First-principles data

Formula, Symmetry, System, Theory, Remark, Principal ¹⁹F hyperfine value (smallest in size) [MHz], Principal ¹⁹F hyperfine value (middle in size) [MHz], Principal ¹⁹F hyperfine value (largest in size) [MHz], Core-polarization part of the isotropic ¹⁹F hyperfine coupling [MHz]
c-elemental silicon, -, "Sn_Si–F_i, charge 0, spin 1/2, about Cs symmetry, nucleus: F with 1 Si at 1.66 Å and 1 Sn at 2.20 Å, part of the defect, 2.2 Å from the atom with the most spin", DFT-HSE06, this charge is never the stable one; probably depends on the cell's size; in a test radical the isotropic part was over 25% off the all-electron value, 224, 224, 243, 0.42
low quartz (silicon(IV) oxide), -, "F_O–v_Si, charge 0, spin 1/2, about C1 symmetry, nucleus: F with 1 Si at 1.58 Å, part of the defect, 3.15 Å from the atom with the most spin", DFT-HSE06, in a test radical the isotropic part was over 25% off the all-electron value, 2.20, -3.13, -3.41, 0.15
indium gallium zinc oxide (InGaZnO4), "P2/m, no. 10", "Mg_Zn–F_i, Ga and Zn ordered in rows, charge 0, spin 1/2, about C1 symmetry, nucleus: F with 1 Ga at 1.85 Å and 1 Mg at 1.88 Å, part of the defect, 2.26 Å from the atom with the most spin", DFT-HSE06, "a lower, rearranged state exists; in a test radical the isotropic part was over 25% off the all-electron value", 0.55, 0.88, 199, -43.9
4H-SiC, P63mc, "F on C's site next to a vacancy of Si, 4H polytype, charge -2, spin 1/2, on the hexagonal site of Si and the quasi-cubic site of C, about C1 symmetry, nucleus: F with 1 Si at 1.63 Å, part of the defect, 2.75 Å from the atom with the most spin", DFT-HSE06, in a test radical the isotropic part was over 25% off the all-electron value, 21.1, 24.6, 61.8, -7.80